First-principles data

| compound | symmetry | system | functional | remark | result |
|---|---|---|---|---|---|
| 4H-silicon carbide | P63mc, No. 186 | F_C defect, 4H polytype, charge 0, spin 1/2, on the quasi-cubic site of C, about Cs symmetry, nucleus: C with 4 Si at 1.87 to 1.89 Å, 4.4 Å from the atom with the most spin, mean of 2 alike | r²SCAN on HSE06 geometries | in a test radical the isotropic part was over 25% off the all-electron value | isotropic ¹³C hyperfine coupling a 32.3 MHz; axial ¹³C hyperfine coupling b (A∥ = a + 2b) 1.81 MHz |
| N-covered Mo(111) surface (atomic N adlayer) | - | in-plane cell area 1.2 nm² | RPBE//rev-vdW-DF2 | - | mean formation energy per adsorbate (0.8 per nm², against N2(g)) -1.07 eV; mean formation energy per adsorbate (5.8 per nm², against N2(g)) -1.10 eV |
| wurtzite AlN | P63mc | B on Al's site next to C on N's site, in its lowest form at each charge | HSE | it may have changed its form; not checked against measurements | transition level above the valence band top at -2% biaxial strain in the (001) plane (0/-1) 2.211 eV |
| alpha-quartz SiO2 | P3221 | C on O's site next to Ga on Si's site, charge -1, spin 1, about C1 symmetry, nucleus: O with 2 Si at 1.60 to 1.63 Å, 2.79 Å from the atom with the most spin | HSE | - | principal ¹⁷O hyperfine value (smallest in size) -4.58 MHz; principal ¹⁷O hyperfine value (middle in size) -5.12 MHz; principal ¹⁷O hyperfine value (largest in size) -10.3 MHz; core-polarization part of the isotropic ¹⁷O hyperfine coupling 1.39 MHz |
| Al–Br bond scission of AlBr* to Al* + Br* over W(110) | - | - | optB88-vdW//rev-vdW-DF2 | the same calculation in rev-vdW-DF2 missed its lab check; an earlier saddle may be higher | activation barrier from the adsorbed reactant 0.28 eV; energy of the transition state relative to the gas-phase reactant -2.50 eV |
| reaction Ru(CH3C(CH2)CHC(CH2)CH2)(EtCp)* → Ru(EtCp)* + CH3C(CH2)CHC(CH2)CH2* on Ru(10-15) | - | - | optB88-vdW//rev-vdW-DF2 | this method puts whole depositions too far uphill | reaction energy (each species adsorbed separately) -1.03 eV |
| tetragonal (P42/nmc) ZrO2 with Ce on 12.5% of the cation sites, with the dopants filling adjacent cation planes in turn, normal to the polar phase's a axis | - | stress-free, Zr28Ce4O64 cell | DFT-LDA | - | shortest edge of the pseudocubic cell 5.070 Å; middle edge of the pseudocubic cell 5.071 Å; longest edge of the pseudocubic cell 5.143 Å |
| neutral In atom interacting with a neutral Te atom in vacuum | - | lowest-energy electronic solution found, classical scattering integral over the repulsive part of the pair potential, energy as ECM | scalar-relativistic MP2 | not checked against measurements | momentum-transfer cross section (at 100 eV) 5.51 Å²; momentum-transfer cross section (at 300 eV) 3.63 Å² |